Simulation summary

| Crystal | Space group | Theory | ΔH<sub>f</sub> [eV per atom] |
|---|---|---|---|
| W3NbSe6Te2 | P3m1 | PBE+D3(BJ) | -0.49 |